Relaxed structures from a DFT study of SiH2I adsorbed on Si-terminated C54-TiSi2(111) precovered with 8.8 Br per nm²

They can include metastable forms and reference structures, such as a clean host or a free molecule. Learned potentials proposed many of the starting structures, and made any amorphous part.

A slab (Br12H2ISi49Ti24), relaxed in rev-vdW-DF2 with the first 30 atoms held:
88
Lattice="11.8869 0 0 -3.2621 11.4608 0 0 0 25" pbc="T T F"
Si 0.07 2.651 6
Si 6.014 2.651 6
Si 2.945 6.471 6
Si 8.889 6.471 6
Si -0.123 10.292 6
Si 5.82 10.292 6
Si 3.042 1.896 6.934
Si 8.986 1.896 6.934
Si -0.026 5.716 6.934
Si 5.917 5.716 6.934
Si 2.849 9.536 6.934
Si 8.792 9.536 6.934
Ti 5.072 0.384 7.256
Ti 11.016 0.384 7.256
Ti 2.004 4.204 7.256
Ti 7.947 4.204 7.256
Ti -1.065 8.024 7.256
Ti 4.879 8.024 7.256
Ti -0.968 3.448 8.19
Ti 4.975 3.448 8.19
Ti 1.907 7.269 8.19
Ti 7.85 7.269 8.19
Ti -1.162 11.089 8.19
Ti 4.782 11.089 8.19
Si 1.062 1.936 8.512
Si 7.005 1.936 8.512
Si 3.937 5.757 8.512
Si 9.88 5.757 8.512
Si 0.868 9.577 8.512
Si 6.812 9.577 8.512
Si 3.983 1.184 9.435
Si 0.89 5.099 9.393
Si -2.137 8.848 9.409
Si 3.796 8.844 9.432
Si 9.921 1.21 9.453
Si 6.795 5.03 9.46
Si 2.902 3.5 9.712
Si 8.799 3.537 9.666
Si -0.132 7.322 9.725
Si 5.796 7.319 9.716
Si 2.725 11.102 9.727
Si 8.654 11.082 9.76
Si 0.149 2.878 10.448
Si 2.786 6.498 10.473
Si 8.835 6.497 10.643
Si 5.709 10.35 10.579
Si 5.937 2.654 10.747
Si -0.204 10.286 10.694
Ti 1.955 1.144 11.025
Ti 7.774 8.849 10.979
Ti -1.042 4.982 11.133
Ti 7.97 1.185 11.193
Ti 4.844 5.006 11.208
Ti 1.862 8.801 11.175
Si 9.998 2.595 11.768
Ti 4.877 0.309 11.924
Ti -1.292 8.01 11.861
Si 3.82 2.646 11.964
Ti 7.845 4.125 11.959
Ti 4.938 8.096 11.991
Ti 10.855 0.23 12.121
Ti 1.901 4.224 12.11
Si 6.94 6.533 12.101
Si 3.833 10.351 12.135
Si -2.089 10.359 12.168
Si 0.733 6.6 12.257
Si 0.325 2.344 12.831
Si 3.03 6.543 12.809
Br 6.985 9.39 13.396
Si 8.785 6.974 13.567
Si 8.406 0.117 13.668
Br 5.829 4.69 13.685
Br 9.829 4.718 13.748
Br 1.466 9.809 13.665
Si 7.414 2.262 13.794
Si -0.744 8.505 14.214
Br 5.1 1.574 14.279
Br 2.277 3.956 14.635
Br 4.157 7.551 14.643
Br 11.467 1.208 14.8
Br 0.265 7.028 15.641
Br -1.51 10.068 15.673
Br 8.116 7.027 15.76
Br 7.882 2.916 15.945
H 5.866 9.486 16.026
Si 5.252 10.842 15.952
H 9.35 0.338 16.725
I 3.079 10.67 17.096

A slab (Br12H2ISi49Ti24), relaxed in rev-vdW-DF2 with the first 30 atoms held:
88
Lattice="11.8869 0 0 -3.2621 11.4608 0 0 0 25" pbc="T T F"
Si 0.07 2.651 6
Si 6.014 2.651 6
Si 2.945 6.471 6
Si 8.889 6.471 6
Si -0.123 10.292 6
Si 5.82 10.292 6
Si 3.042 1.896 6.934
Si 8.986 1.896 6.934
Si -0.026 5.716 6.934
Si 5.917 5.716 6.934
Si 2.849 9.536 6.934
Si 8.792 9.536 6.934
Ti 5.072 0.384 7.256
Ti 11.016 0.384 7.256
Ti 2.004 4.204 7.256
Ti 7.947 4.204 7.256
Ti -1.065 8.024 7.256
Ti 4.879 8.024 7.256
Ti -0.968 3.448 8.19
Ti 4.975 3.448 8.19
Ti 1.907 7.269 8.19
Ti 7.85 7.269 8.19
Ti -1.162 11.089 8.19
Ti 4.782 11.089 8.19
Si 1.062 1.936 8.512
Si 7.005 1.936 8.512
Si 3.937 5.757 8.512
Si 9.88 5.757 8.512
Si 0.868 9.577 8.512
Si 6.812 9.577 8.512
Si 3.922 1.234 9.436
Si 9.903 1.24 9.403
Si 0.923 5.021 9.399
Si 6.878 5.032 9.41
Si -2.126 8.806 9.404
Si 3.773 8.779 9.419
Si 8.608 11.121 9.632
Si 2.629 11.221 9.616
Si 2.92 3.515 9.71
Si 8.827 3.486 9.707
Si -0.147 7.254 9.684
Si 5.784 7.273 9.73
Si -0.018 2.671 10.466
Si 5.984 2.745 10.646
Si 2.783 6.478 10.597
Si -0.167 10.302 10.688
Si 5.911 10.396 10.738
Si 8.836 6.433 10.868
Ti 7.956 1.174 11.049
Ti -1.006 4.948 11.039
Ti 4.894 5.052 11.011
Ti 7.746 8.732 10.971
Ti 1.778 8.756 11.085
Ti 2.008 1.176 11.203
Si 3.743 10.232 11.547
Ti -1.192 8.007 11.842
Si -2.319 10.282 11.767
Ti 4.951 0.303 11.941
Ti 10.949 0.435 11.943
Si 4.027 2.708 12.039
Ti 7.82 4.157 12.016
Ti 2.029 4.259 12.003
Ti 4.675 7.889 11.979
Si 9.886 2.72 12.161
Si 0.781 6.457 12.187
Si 6.897 6.517 12.291
Si 0.299 2.558 12.802
Br 4.049 5.574 13.409
Si 7.318 8.922 13.434
Si 5.85 3.112 13.507
Br 7.038 0.828 13.602
Si 2.249 7.659 13.575
Br 2.905 0.69 13.687
Si 1.34 9.854 13.754
Br -0.981 8.921 14.23
Br 5.013 9.111 14.293
Br 9.008 3.598 14.382
Br 7.732 11.229 14.466
Si 7.65 6.887 14.64
Br 1.222 3.698 14.656
H -1.048 6.118 15.324
Br 5.297 3.044 15.72
Br 2.127 6.966 15.75
Br 1.789 10.523 15.892
Si 9.523 6.307 15.993
Br 6.14 6.506 16.279
H 9.139 5.133 16.822
I -2.186 8.178 17.619

A slab (Br12H2ISi49Ti24), relaxed in rev-vdW-DF2 with the first 30 atoms held:
88
Lattice="11.8869 0 0 -3.2621 11.4608 0 0 0 25" pbc="T T F"
Si 0.07 2.651 6
Si 6.014 2.651 6
Si 2.945 6.471 6
Si 8.889 6.471 6
Si -0.123 10.292 6
Si 5.82 10.292 6
Si 3.042 1.896 6.934
Si 8.986 1.896 6.934
Si -0.026 5.716 6.934
Si 5.917 5.716 6.934
Si 2.849 9.536 6.934
Si 8.792 9.536 6.934
Ti 5.072 0.384 7.256
Ti 11.016 0.384 7.256
Ti 2.004 4.204 7.256
Ti 7.947 4.204 7.256
Ti -1.065 8.024 7.256
Ti 4.879 8.024 7.256
Ti -0.968 3.448 8.19
Ti 4.975 3.448 8.19
Ti 1.907 7.269 8.19
Ti 7.85 7.269 8.19
Ti -1.162 11.089 8.19
Ti 4.782 11.089 8.19
Si 1.062 1.936 8.512
Si 7.005 1.936 8.512
Si 3.937 5.757 8.512
Si 9.88 5.757 8.512
Si 0.868 9.577 8.512
Si 6.812 9.577 8.512
Si 9.955 1.24 9.423
Si 0.923 5.049 9.438
Si 6.871 4.996 9.399
Si -2.119 8.845 9.416
Si 3.94 1.189 9.468
Si 3.783 8.839 9.452
Si 2.912 3.473 9.7
Si 8.858 3.471 9.717
Si -0.159 7.286 9.728
Si 5.808 7.272 9.726
Si 2.715 11.136 9.681
Si 8.66 11.103 9.67
Si -0.002 2.687 10.54
Si 8.756 6.46 10.591
Si 5.814 10.398 10.58
Si 6.013 2.694 10.711
Si 2.901 6.57 10.718
Si -0.221 10.303 10.749
Ti 7.969 1.161 11.038
Ti 4.864 4.989 10.959
Ti 7.801 8.804 11.032
Ti -1.042 4.963 11.149
Ti 1.803 8.846 11.189
Ti 2.017 1.197 11.268
Ti 4.957 0.35 11.886
Ti 10.924 0.391 11.894
Ti 1.895 4.206 11.934
Ti -1.334 7.944 11.925
Si 3.801 10.249 11.937
Ti 7.941 4.176 12.015
Ti 4.829 7.977 11.985
Si 4.043 2.812 12.063
Si 6.736 6.318 12.087
Si 0.912 6.563 12.068
Si -2.256 10.346 12.072
Si 9.909 2.623 12.244
Si 6.222 9.854 12.894
Si 0.312 2.452 13.056
Si 4.009 5.5 13.248
Br 9.971 5.894 13.402
Br 6.944 0.713 13.534
Si 5.813 3.966 13.454
Si 7.453 7.946 13.466
Br 3.224 0.695 13.693
Si 1.478 8.799 13.803
Br -1.483 9.358 14.184
Br 8.856 3.19 14.415
Br 2.469 4.32 14.54
Br 4.103 7.443 14.541
Br 7.016 11.289 14.511
Br 0.721 7.094 15.212
Br 0.327 2.225 15.416
Br 2.064 10.113 15.64
Si 5.52 3.205 15.713
Br 7.629 7.562 15.676
H 4.365 2.27 15.774
H 6.75 2.499 16.168
I 5.089 4.948 17.411

A slab (Br12H2ISi49Ti24), relaxed in rev-vdW-DF2 with the first 30 atoms held:
88
Lattice="11.8869 0 0 -3.2621 11.4608 0 0 0 25" pbc="T T F"
Si 0.07 2.651 6
Si 6.014 2.651 6
Si 2.945 6.471 6
Si 8.889 6.471 6
Si -0.123 10.292 6
Si 5.82 10.292 6
Si 3.042 1.896 6.934
Si 8.986 1.896 6.934
Si -0.026 5.716 6.934
Si 5.917 5.716 6.934
Si 2.849 9.536 6.934
Si 8.792 9.536 6.934
Ti 5.072 0.384 7.256
Ti 11.016 0.384 7.256
Ti 2.004 4.204 7.256
Ti 7.947 4.204 7.256
Ti -1.065 8.024 7.256
Ti 4.879 8.024 7.256
Ti -0.968 3.448 8.19
Ti 4.975 3.448 8.19
Ti 1.907 7.269 8.19
Ti 7.85 7.269 8.19
Ti -1.162 11.089 8.19
Ti 4.782 11.089 8.19
Si 1.062 1.936 8.512
Si 7.005 1.936 8.512
Si 3.937 5.757 8.512
Si 9.88 5.757 8.512
Si 0.868 9.577 8.512
Si 6.812 9.577 8.512
Si 3.999 1.197 9.427
Si 9.919 1.214 9.443
Si 6.812 5.034 9.444
Si 0.894 5.1 9.399
Si -2.168 8.842 9.383
Si 3.788 8.858 9.417
Si 2.898 3.496 9.697
Si 8.815 3.535 9.684
Si -0.181 7.321 9.735
Si 5.782 7.321 9.694
Si 2.712 11.108 9.726
Si 8.638 11.108 9.744
Si 0.163 2.86 10.515
Si 2.855 6.542 10.463
Si -0.252 10.248 10.625
Si 5.674 10.356 10.566
Si 5.982 2.671 10.742
Si 8.87 6.543 10.662
Ti 7.741 8.838 10.963
Ti 2.025 1.103 11.12
Ti -1.048 5 11.07
Ti 1.842 8.804 11.146
Ti 8.003 1.2 11.199
Ti 4.867 5.023 11.2
Si 10.024 2.623 11.809
Ti 4.846 0.325 11.911
Si 3.879 2.708 11.91
Ti 7.842 4.157 11.96
Si 6.872 6.535 12.014
Ti -1.179 7.958 12.024
Ti 4.888 8.115 11.952
Ti 10.765 0.212 12.073
Ti 1.915 4.186 12.079
Si -2.214 10.214 12.116
Si 3.796 10.38 12.121
Si 0.84 6.486 12.252
Si 3.148 6.395 12.797
Si 0.472 2.181 12.869
Si 2.463 0.035 13.426
Si 8.685 7.137 13.388
Br 6.86 9.38 13.382
Br 1.249 9.75 13.503
Br 9.929 4.435 13.629
Si 8.377 0.139 13.667
Br 5.837 4.705 13.723
Si 7.457 2.315 13.802
Br 5.231 1.542 14.27
Br -0.162 7.102 14.45
Br 2.198 3.882 14.644
Br 11.262 1.04 14.73
Br 4.03 7.545 14.652
Br 8.287 7.141 15.656
Br -0.781 11.45 15.684
Si 5.185 10.839 15.949
Br 7.901 2.971 15.966
H 5.82 9.493 16.026
H 9.234 0.341 16.765
I 2.99 10.606 17.038

A slab (Br12Si48Ti24), relaxed in rev-vdW-DF2 with the first 30 atoms held:
84
Lattice="11.8869 0 0 -3.2621 11.4608 0 0 0 25" pbc="T T F"
Si 0.07 2.651 6
Si 6.014 2.651 6
Si 2.945 6.471 6
Si 8.889 6.471 6
Si -0.123 10.292 6
Si 5.82 10.292 6
Si 3.042 1.896 6.934
Si 8.986 1.896 6.934
Si -0.026 5.716 6.934
Si 5.917 5.716 6.934
Si 2.849 9.536 6.934
Si 8.792 9.536 6.934
Ti 5.072 0.384 7.256
Ti 11.016 0.384 7.256
Ti 2.004 4.204 7.256
Ti 7.947 4.204 7.256
Ti -1.065 8.024 7.256
Ti 4.879 8.024 7.256
Ti -0.968 3.448 8.19
Ti 4.975 3.448 8.19
Ti 1.907 7.269 8.19
Ti 7.85 7.269 8.19
Ti -1.162 11.089 8.19
Ti 4.782 11.089 8.19
Si 1.062 1.936 8.512
Si 7.005 1.936 8.512
Si 3.937 5.757 8.512
Si 9.88 5.757 8.512
Si 0.868 9.577 8.512
Si 6.812 9.577 8.512
Si 9.955 1.231 9.428
Si 0.918 5.044 9.444
Si 6.886 5.007 9.386
Si -2.119 8.84 9.414
Si 3.933 1.177 9.466
Si 3.781 8.836 9.452
Si 2.892 3.464 9.687
Si 8.87 3.465 9.711
Si -0.161 7.285 9.729
Si 5.808 7.276 9.715
Si 2.721 11.138 9.693
Si 8.665 11.098 9.673
Si -0.013 2.669 10.546
Si 8.739 6.456 10.586
Si 5.806 10.384 10.585
Si 2.88 6.577 10.723
Si 6.07 2.739 10.763
Si -0.211 10.304 10.756
Ti 4.829 5.012 10.871
Ti 7.973 1.147 11.048
Ti 7.804 8.803 11.029
Ti -1.055 4.946 11.146
Ti 1.799 8.841 11.189
Ti 2.013 1.181 11.268
Ti 4.972 0.36 11.898
Ti 10.929 0.368 11.901
Ti 1.898 4.196 11.943
Ti -1.346 7.921 11.924
Si 4.004 2.791 11.983
Ti 8.008 4.202 12.001
Ti 4.828 7.958 11.975
Si 3.795 10.234 11.96
Si 6.676 6.241 12.102
Si 0.904 6.542 12.083
Si -2.244 10.331 12.074
Si 9.893 2.579 12.28
Si 6.229 9.824 12.892
Si 0.304 2.448 13.065
Si 5.842 3.865 13.215
Si 4.05 5.399 13.21
Br 9.938 5.848 13.399
Si 7.464 7.894 13.427
Br 6.962 0.637 13.567
Br 3.249 0.71 13.717
Si 1.443 8.774 13.778
Br -1.457 9.332 14.189
Br 8.8 3.159 14.464
Br 4.133 7.336 14.528
Br 7.041 11.247 14.513
Br 2.576 4.202 14.555
Br 0.736 6.995 15.135
Br 0.299 2.232 15.423
Br 7.624 7.533 15.649
Br 2.042 10.023 15.642
